Simulation summary

Within HSE06 ΔSCF on r²SCAN+rVV10 geometries, a C atom (in C3H10N, which has no bond to the surface; bonded to 3 H and N) of reacted HNEtMe (turned into C3H10N (with H from the slab, with no bond to the surface)) on amorphous SiO2 with a surface OH density of 4.1 nm⁻² (coverage 0.69 × 10¹⁴ cm⁻²) (remark: not checked against measurements; one small patch, and a learned potential made the glass; the surface is metastable, as it has a lower form; other products may be lower) is found to have a core-level C 1s binding-energy shift (relative to C bonded to 3 H and N in gaseous HNEtMe) of 1.11 eV.